First-principles data

InN(000-1) surface with hydrogen adatoms, reaction NH2(g) + H* → NH3(g) (abstraction by a radical) at a surface N atom, H on three top atoms in four, 1.30 nm² cell; transition-state theory on HSE06-D3(BJ)//r2SCAN+rVV10 (remark: r2SCAN+rVV10 missed its lab check on barriers; the barrier may be largely the molecule's release from another site); log10 of the rate of crossing the barrier in s⁻¹ (from the gas at 1 Torr, per free site, 400 °C): 3.1; log10 of the rate of crossing the barrier in s⁻¹ (from the gas at 1 Torr, per free site, 550 °C): 3.2; log10 of the rate of crossing the barrier in s⁻¹ (from the gas at 1 Torr, per free site, 700 °C): 3.3; log10 of the rate constant of crossing the barrier in s⁻¹ (from the adsorbed state, 400 °C): 9.8; log10 of the rate constant of crossing the barrier in s⁻¹ (from the adsorbed state, 550 °C): 10.4; log10 of the rate constant of crossing the barrier in s⁻¹ (from the adsorbed state, 700 °C): 10.9
chlorine-passivated Si(100)-2×1 surface with one chlorine atom on each dimer atom, etch step Cl2(g) → Cl (held as an anion, near the surface but with no covalent bond to it) + Cl (on the site's own Si and its neighbour Ge), with the surface's Si-Ge parted (the first reaction of Cl2 near the Si-Ge back bond of (*Ge)2(*GeCl)SiCl; Ge in place of three of the site's Si neighbours), 1.18 nm² cell; transition-state theory on r2SCAN+rVV10 (remark: this method missed its lab check on barriers; another bond may react more easily); log10 of the rate of crossing the barrier in s⁻¹ (from the gas at 1 Torr, per free site, 25 °C): -5.0; log10 of the rate of crossing the barrier in s⁻¹ (from the gas at 1 Torr, per free site, 250 °C): -1.8; log10 of the rate of crossing the barrier in s⁻¹ (from the gas at 1 Torr, per free site, 600 °C): 0.0; log10 of the rate constant of crossing the barrier in s⁻¹ (from the adsorbed state, 25 °C): 1.6; log10 of the rate constant of crossing the barrier in s⁻¹ (from the adsorbed state, 250 °C): 6.0
Ge(001)-2x1:Cl, reaction Si2H6(g) + Cl* → SiH3* + SiH3Cl(g) (exchange with a surface group; the two bonds swap partners) at a surface Ge atom, 2.56 nm² cell; transition-state theory on HSE06-D3(BJ)//r2SCAN+rVV10 (remark: not checked against measurements); log10 of the rate of crossing the barrier in s⁻¹ (from the gas at 1 Torr, per free site, 300 °C): -13.0; log10 of the rate of crossing the barrier in s⁻¹ (from the gas at 1 Torr, per free site, 400 °C): -10.8; log10 of the rate of crossing the barrier in s⁻¹ (from the gas at 1 Torr, per free site, 500 °C): -9.2; log10 of the rate constant of crossing the barrier in s⁻¹ (from the adsorbed state, 300 °C): -5.3; log10 of the rate constant of crossing the barrier in s⁻¹ (from the adsorbed state, 400 °C): -2.9; log10 of the rate constant of crossing the barrier in s⁻¹ (from the adsorbed state, 500 °C): -1.0
(01-12) GaF3 with one additional GaF3 unit, ligand transfer F* + SiCl4 → Cl* + SiFCl3, which hands Cl to the added Ga atom (originally bonded to 6 F), 2.01 nm² cell; transition-state theory on r2SCAN+rVV10 (remark: this method missed its lab check on barriers; the barrier may be largely the molecule's release from another site); log10 of the rate of crossing the barrier in s⁻¹ (from the gas at 1 Torr, per free site, 150 °C): -0.2; log10 of the rate of crossing the barrier in s⁻¹ (from the gas at 1 Torr, per free site, 250 °C): 0.1; log10 of the rate of crossing the barrier in s⁻¹ (from the gas at 1 Torr, per free site, 350 °C): 0.3; log10 of the rate constant of crossing the barrier in s⁻¹ (from the adsorbed state, 150 °C): 3.6; log10 of the rate constant of crossing the barrier in s⁻¹ (from the adsorbed state, 250 °C): 5.3; log10 of the rate constant of crossing the barrier in s⁻¹ (from the adsorbed state, 350 °C): 6.5
bare (111) surface of cubic bixbyite In2O3, etch step *In + *OH + HF(g) → *In-F + H2O(g) (HF turning OH into H2O; once the site has reacted with 1 HF), 1.78 nm² cell; transition-state theory on r2SCAN+rVV10 (remark: not checked against measurements; the barrier may be largely the molecule's release from another site); log10 of the rate of crossing the barrier in s⁻¹ (from the gas at 1 Torr, per free site, 600 °C): 3.8; log10 of the rate constant of crossing the barrier in s⁻¹ (from the adsorbed state, 25 °C): -6.4; log10 of the rate constant of crossing the barrier in s⁻¹ (from the adsorbed state, 250 °C): 2.5; log10 of the rate constant of crossing the barrier in s⁻¹ (from the adsorbed state, 600 °C): 7.3
GaN(000-1) surface with hydrogen adatoms, reaction Zn(C2H5)2(g) + H* → ZnC2H5* + C2H6(g) (exchange with a surface group; the molecule's C atom bonds to the surface group's H atom, and the rest of the molecule stays on the surface) at a surface N atom, H on three top atoms in four, 1.05 nm² cell; transition-state theory on HSE06-D3(BJ)//r2SCAN+rVV10 (remark: not checked against measurements); log10 of the rate of crossing the barrier in s⁻¹ (from the gas at 1 Torr, per free site, 700 °C): 1.6; log10 of the rate of crossing the barrier in s⁻¹ (from the gas at 1 Torr, per free site, 900 °C): 1.5; log10 of the rate of crossing the barrier in s⁻¹ (from the gas at 1 Torr, per free site, 1100 °C): 1.4; log10 of the rate constant of crossing the barrier in s⁻¹ (from the adsorbed state, 700 °C): 6.8; log10 of the rate constant of crossing the barrier in s⁻¹ (from the adsorbed state, 900 °C): 7.8; log10 of the rate constant of crossing the barrier in s⁻¹ (from the adsorbed state, 1100 °C): 8.5
bare GaP(110), etch step *PH + HCl(g) → Cl (on 1 Ga) + *PH-H (HCl splitting its H-Cl bond; once the site has reacted with 1 HCl), 1.25 nm² cell; transition-state theory on r2SCAN+rVV10 (remark: not checked against measurements); log10 of the rate of crossing the barrier in s⁻¹ (from the gas at 1 Torr, per free site, 250 °C): 2.3; log10 of the rate of crossing the barrier in s⁻¹ (from the gas at 1 Torr, per free site, 600 °C): 2.7; log10 of the rate constant of crossing the barrier in s⁻¹ (from the adsorbed state, 25 °C): -2.2; log10 of the rate constant of crossing the barrier in s⁻¹ (from the adsorbed state, 250 °C): 4.5; log10 of the rate constant of crossing the barrier in s⁻¹ (from the adsorbed state, 600 °C): 8.0
(0001) face of beta-Si3N4 bearing 6.0 fluorine atoms and 6.0 NH per square nanometer, ligand transfer F* + HBr → Br* + HF, which hands Br to a top Si atom (originally bonded to 3 N and 1 F), 1.50 nm² cell; transition-state theory on ωB97M-V//r2SCAN+rVV10 with a CCSD(T) cluster correction (remark: r2SCAN+rVV10 missed its lab check on barriers); log10 of the rate of crossing the barrier in s⁻¹ (from the gas at 1 Torr, per free site, 150 °C): -23.7; log10 of the rate of crossing the barrier in s⁻¹ (from the gas at 1 Torr, per free site, 250 °C): -18.7; log10 of the rate of crossing the barrier in s⁻¹ (from the gas at 1 Torr, per free site, 350 °C): -15.3; log10 of the rate constant of crossing the barrier in s⁻¹ (from the adsorbed state, 150 °C): -17.2; log10 of the rate constant of crossing the barrier in s⁻¹ (from the adsorbed state, 250 °C): -11.7; log10 of the rate constant of crossing the barrier in s⁻¹ (from the adsorbed state, 350 °C): -8.0
clean (110) face of GaSb, reaction NH2N(CH3)2(g) → NH2* + N(CH3)2* (dissociative adsorption; NH2 goes to the Sb atom and N(CH3)2 to the Ga atom) at two bonded surface atoms (bare Ga and bare Sb), 1.58 nm² cell; transition-state theory on r2SCAN+rVV10 (remark: this method missed its lab check on barriers; its electronic state is in doubt); log10 of the rate of crossing the barrier in s⁻¹ (from the gas at 1 Torr, per free site, 400 °C): 0.1; log10 of the rate of crossing the barrier in s⁻¹ (from the gas at 1 Torr, per free site, 550 °C): 0.3; log10 of the rate of crossing the barrier in s⁻¹ (from the gas at 1 Torr, per free site, 700 °C): 0.5; log10 of the rate constant of crossing the barrier in s⁻¹ (from the adsorbed state, 400 °C): 3.1; log10 of the rate constant of crossing the barrier in s⁻¹ (from the adsorbed state, 550 °C): 5.0; log10 of the rate constant of crossing the barrier in s⁻¹ (from the adsorbed state, 700 °C): 6.3
Si0.5Ge0.5(100) (2×1) reconstruction with one Cl on each atom of the dimers, etch step (*Ge)(*Si)GeCl2 + Cl(g) → (*Ge)GeCl3 + *Si• (Cl• breaking the Ge-Si back bond, from the Ge side; once the site has reacted with 1 Cl2), at a site where one Ge atom starts bonded to Cl at 2.18, Cl at 2.27, Si at 2.44, Ge at 2.53 Å, 1.22 nm² cell; transition-state theory on RPBE//r2SCAN+rVV10 (remark: r2SCAN+rVV10 missed its lab check on barriers; includes the strain of a crowded layer; one random arrangement of the alloy; semilocal DFT tends to lower or remove radicals' barriers; the path was followed in a higher electronic state; the saddle may be that of another motion; without the halogen atom's spin-orbit coupling); log10 of the rate of crossing the barrier in s⁻¹ (from the gas at 1 Torr, per free site, 25 °C): -2.6; log10 of the rate of crossing the barrier in s⁻¹ (from the gas at 1 Torr, per free site, 250 °C): 0.3; log10 of the rate of crossing the barrier in s⁻¹ (from the gas at 1 Torr, per free site, 600 °C): 2.0
ZrF4 (β polymorph), (100) surface, ligand transfer F* + SiCl4 → Cl* + SiFCl3, which hands Cl to a top Zr atom (originally bonded to 6 F; already with 1 Cl in place of as many F), 1.54 nm² cell; transition-state theory on RPBE//r2SCAN+rVV10 (remark: r2SCAN+rVV10 missed its lab check on barriers); log10 of the rate of crossing the barrier in s⁻¹ (from the gas at 1 Torr, per free site, 150 °C): -22.3; log10 of the rate of crossing the barrier in s⁻¹ (from the gas at 1 Torr, per free site, 250 °C): -18.0; log10 of the rate of crossing the barrier in s⁻¹ (from the gas at 1 Torr, per free site, 350 °C): -15.1
α-AlF3(01-12) at the hexacoordinated surface site, ligand transfer F* + BBr3 → Br* + BFBr2, which hands Br to a top Al atom (originally bonded to 6 F), 1.92 nm² cell; transition-state theory on RPBE//r2SCAN+rVV10 (remark: r2SCAN+rVV10 missed its lab check on barriers); log10 of the rate of crossing the barrier in s⁻¹ (from the gas at 1 Torr, per free site, 150 °C): -8.2; log10 of the rate of crossing the barrier in s⁻¹ (from the gas at 1 Torr, per free site, 250 °C): -6.5; log10 of the rate of crossing the barrier in s⁻¹ (from the gas at 1 Torr, per free site, 350 °C): -5.3
amorphous SiO2 with a surface concentration of 1.4 free –OH sites/nm², etch step (*O)3Si(OH) + HCl(g) → (*O)2SiCl(OH) + *OH (HCl breaking the Si-O back bond), at the Si that starts bonded to O at 1.62, O at 1.63, O at 1.65 and O at 1.66 Å, whose 1.66 Å bond breaks, 1.45 nm² cell; transition-state theory on rev-vdW-DF2//r2SCAN+rVV10 (remark: r2SCAN+rVV10 missed its lab check on barriers; one patch of a glass that a learned potential made; one site of one small amorphous model; the surface is metastable, as it has a lower form); log10 of the rate of crossing the barrier in s⁻¹ (from the gas at 1 Torr, per free site, 25 °C): -6.5; log10 of the rate of crossing the barrier in s⁻¹ (from the gas at 1 Torr, per free site, 250 °C): -2.7; log10 of the rate of crossing the barrier in s⁻¹ (from the gas at 1 Torr, per free site, 600 °C): -0.6; log10 of the rate constant of crossing the barrier in s⁻¹ (from the adsorbed state, 25 °C): -2.1; log10 of the rate constant of crossing the barrier in s⁻¹ (from the adsorbed state, 250 °C): 4.1; log10 of the rate constant of crossing the barrier in s⁻¹ (from the adsorbed state, 600 °C): 7.4
amorphous AlOF model, ligand transfer F* + HBr → Br* + HF, which hands Br to a top Al atom (originally bonded to 4 F and 2 O), 1.39 nm² cell; transition-state theory on ωB97M-V//r2SCAN+rVV10 (remark: r2SCAN+rVV10 missed its lab check on barriers; a higher saddle may lie on the way; one site of one small amorphous model; the barrier may be largely the molecule's release from another site; the products lie above the transition state; the starting site has a lower form); log10 of the rate of crossing the barrier in s⁻¹ (from the gas at 1 Torr, per free site, 150 °C): -1.7; log10 of the rate of crossing the barrier in s⁻¹ (from the gas at 1 Torr, per free site, 250 °C): -1.0; log10 of the rate of crossing the barrier in s⁻¹ (from the gas at 1 Torr, per free site, 350 °C): -0.5; log10 of the rate constant of crossing the barrier in s⁻¹ (from the adsorbed state, 150 °C): 2.9; log10 of the rate constant of crossing the barrier in s⁻¹ (from the adsorbed state, 250 °C): 4.7; log10 of the rate constant of crossing the barrier in s⁻¹ (from the adsorbed state, 350 °C): 5.9
adsorbate-free m-ZrO2(-111), ligand transfer O* + CF4 → O-CF3* + F*, which hands F to a top Zr atom (originally bonded to 6 O), 1.33 nm² cell; transition-state theory on RPBE//r2SCAN+rVV10 (remark: not checked against measurements); log10 of the rate of crossing the barrier in s⁻¹ (from the gas at 1 Torr, per free site, 150 °C): -26.0; log10 of the rate of crossing the barrier in s⁻¹ (from the gas at 1 Torr, per free site, 250 °C): -20.6; log10 of the rate of crossing the barrier in s⁻¹ (from the gas at 1 Torr, per free site, 350 °C): -16.9
amorphous Si2N2O with NH2, OH and NH surface densities of 1.7, 3.4 and 3.4 nm⁻², respectively, etch step (*NH)2(*O)Si(OH) + HCl(g) → (*NH)2SiCl(OH) + *OH (HCl breaking the Si-O back bond), at the Si that starts bonded to O at 1.62, O at 1.66, N at 1.70 and N at 1.73 Å, whose 1.66 Å bond breaks, 1.18 nm² cell; transition-state theory on HSE06-D3(BJ)//r2SCAN+rVV10 (remark: r2SCAN+rVV10 missed its lab check on barriers; a higher saddle may lie on the way; its edge-sharing tetrahedra may be unusually reactive; one patch of a glass that a learned potential made; one site of one small amorphous model; the saddle covers only a later part of the step; the surface is metastable, as it has a lower form); log10 of the rate of crossing the barrier in s⁻¹ (from the gas at 1 Torr, per free site, 250 °C): -8.5; log10 of the rate of crossing the barrier in s⁻¹ (from the gas at 1 Torr, per free site, 600 °C): -4.0
otherwise H-covered 4H-SiC(11-20), reaction H(g) + F* → HF(g) (abstraction by a radical) at a surface Si atom, a neighbouring C bears H, 1.07 nm² cell; transition-state theory on r2SCAN+rVV10 (remark: this method missed its lab check on barriers; a barrierless path may exist; a lower path may exist); log10 of the rate of crossing the barrier in s⁻¹ (from the gas at 1 Torr, per free site, 1100 °C): 0.4; log10 of the rate of crossing the barrier in s⁻¹ (from the gas at 1 Torr, per free site, 1350 °C): 1.3; log10 of the rate of crossing the barrier in s⁻¹ (from the gas at 1 Torr, per free site, 1600 °C): 2.0
GaAs(110) with Ga-OH and As-H surface groups, one on each top Ga and As atom, reaction O-H* + Si2Cl6 → O-Si(SiCl3)Cl2* + HCl (first ligand exchange; SiCl3 = trichlorosilyl), 1.35 nm² cell; transition-state theory on r2SCAN+rVV10 (remark: this method missed its lab check on barriers; a lower path may exist); log10 of the rate of crossing the barrier in s⁻¹ (from the gas at 1 Torr, per free site, 100 °C): 3.9; log10 of the rate of crossing the barrier in s⁻¹ (from the gas at 1 Torr, per free site, 200 °C): 2.8; log10 of the rate of crossing the barrier in s⁻¹ (from the gas at 1 Torr, per free site, 300 °C): 2.2; log10 of the rate of crossing the barrier in s⁻¹ (from the gas at 1 Torr, per free site, 400 °C): 1.7
amorphous-phase HfO2, θ(F) = 6.7 nm⁻², ligand transfer F* + SiCl3(CH3) → Cl* + SiFCl2(CH3), which hands Cl to a top Hf atom (originally bonded to 5 F and 1 O), 1.19 nm² cell; transition-state theory on rev-vdW-DF2//r2SCAN+rVV10 (remark: r2SCAN+rVV10 missed its lab check on barriers; one patch of a glass that a learned potential made; the barrier may be largely the molecule's release from another site; the surface is metastable, as it has a lower form); log10 of the rate of crossing the barrier in s⁻¹ (from the gas at 1 Torr, per free site, 150 °C): -3.8; log10 of the rate of crossing the barrier in s⁻¹ (from the gas at 1 Torr, per free site, 250 °C): -3.1; log10 of the rate of crossing the barrier in s⁻¹ (from the gas at 1 Torr, per free site, 350 °C): -2.5; log10 of the rate constant of crossing the barrier in s⁻¹ (from the adsorbed state, 150 °C): 1.9; log10 of the rate constant of crossing the barrier in s⁻¹ (from the adsorbed state, 250 °C): 3.8; log10 of the rate constant of crossing the barrier in s⁻¹ (from the adsorbed state, 350 °C): 5.0
hydroxylated α-Al2O3(0001) (15.3 bridging OH nm⁻²), reaction O-H* + TiI4 → O-TiI3* + HI (first ligand exchange), 1.37 nm² cell; transition-state theory on rev-vdW-DF2//r2SCAN+rVV10 (remark: r2SCAN+rVV10 missed its lab check on barriers; a higher saddle may lie on the way); log10 of the rate of crossing the barrier in s⁻¹ (from the gas at 1 Torr, per free site, 300 °C): 0.8; log10 of the rate of crossing the barrier in s⁻¹ (from the gas at 1 Torr, per free site, 400 °C): 0.7; log10 of the rate constant of crossing the barrier in s⁻¹ (from the adsorbed state, 100 °C): -5.4; log10 of the rate constant of crossing the barrier in s⁻¹ (from the adsorbed state, 200 °C): -1.4; log10 of the rate constant of crossing the barrier in s⁻¹ (from the adsorbed state, 300 °C): 1.1; log10 of the rate constant of crossing the barrier in s⁻¹ (from the adsorbed state, 400 °C): 3.0
clean (10-10) face of GaN, reaction Ga(CH3)3(g) → Ga(CH3)2* + CH3* (dissociative adsorption; Ga(CH3)2 goes to the N atom and CH3 to the B atom) at two bonded surface atoms (bare B and bare N), 1.32 nm² cell; transition-state theory on r2SCAN+rVV10 (remark: this method missed its lab check on barriers); log10 of the rate of crossing the barrier in s⁻¹ (from the gas at 1 Torr, per free site, 700 °C): 1.4; log10 of the rate of crossing the barrier in s⁻¹ (from the gas at 1 Torr, per free site, 900 °C): 1.0; log10 of the rate of crossing the barrier in s⁻¹ (from the gas at 1 Torr, per free site, 1100 °C): 0.8; log10 of the rate constant of crossing the barrier in s⁻¹ (from the adsorbed state, 700 °C): 7.8; log10 of the rate constant of crossing the barrier in s⁻¹ (from the adsorbed state, 900 °C): 8.6; log10 of the rate constant of crossing the barrier in s⁻¹ (from the adsorbed state, 1100 °C): 9.1
H-covered InP(001)-2×2, reaction GaCl3(g) + H* → GaCl2* + HCl(g) (exchange with a surface group; the molecule's Cl atom bonds to the surface group's H atom, and the rest of the molecule stays on the surface) at a surface P atom, one H on each dimer, 1.39 nm² cell; transition-state theory on RPBE//r2SCAN+rVV10 (remark: not checked against measurements; the products lie above the transition state; the saddle may be that of another motion); log10 of the rate of crossing the barrier in s⁻¹ (from the gas at 1 Torr, per free site, 550 °C): -1.4; log10 of the rate of crossing the barrier in s⁻¹ (from the gas at 1 Torr, per free site, 700 °C): -0.7; log10 of the rate constant of crossing the barrier in s⁻¹ (from the adsorbed state, 400 °C): 3.7; log10 of the rate constant of crossing the barrier in s⁻¹ (from the adsorbed state, 550 °C): 5.5; log10 of the rate constant of crossing the barrier in s⁻¹ (from the adsorbed state, 700 °C): 6.8
CuCl (110) surface, ligand transfer Cl* + SiI(CH3)3 → I* + SiCl(CH3)3, which hands I to a top Cu atom (originally bonded to 3 Cl), 1.60 nm² cell; transition-state theory on ωB97M-V//r2SCAN+rVV10 (remark: r2SCAN+rVV10 missed its lab check on barriers; the whole slab distorted, so it may not be the real surface); log10 of the rate of crossing the barrier in s⁻¹ (from the gas at 1 Torr, per free site, 150 °C): -6.0; log10 of the rate of crossing the barrier in s⁻¹ (from the gas at 1 Torr, per free site, 250 °C): -4.8; log10 of the rate of crossing the barrier in s⁻¹ (from the gas at 1 Torr, per free site, 350 °C): -4.0; log10 of the rate constant of crossing the barrier in s⁻¹ (from the adsorbed state, 150 °C): -2.2; log10 of the rate constant of crossing the barrier in s⁻¹ (from the adsorbed state, 250 °C): 0.5; log10 of the rate constant of crossing the barrier in s⁻¹ (from the adsorbed state, 350 °C): 2.3
hydroxylated β-Ga2O3(010) surface (5.8 terminal OH nm⁻², 5.8 bridging OH nm⁻²), reaction OH* + EtOH → OEt* + H2O (surface group's replacement), 1.37 nm² cell; transition-state theory on HSE06-D3(BJ)//r2SCAN+rVV10 (remark: not checked against measurements; the barrier may be largely the molecule's release from another site; the products lie above the transition state); log10 of the rate of crossing the barrier in s⁻¹ (from the gas at 1 Torr, per free site, 100 °C): 4.5; log10 of the rate of crossing the barrier in s⁻¹ (from the gas at 1 Torr, per free site, 200 °C): 3.7; log10 of the rate of crossing the barrier in s⁻¹ (from the gas at 1 Torr, per free site, 300 °C): 3.2; log10 of the rate of crossing the barrier in s⁻¹ (from the gas at 1 Torr, per free site, 400 °C): 2.9; log10 of the rate constant of crossing the barrier in s⁻¹ (from the adsorbed state, 100 °C): 5.0; log10 of the rate constant of crossing the barrier in s⁻¹ (from the adsorbed state, 200 °C): 6.7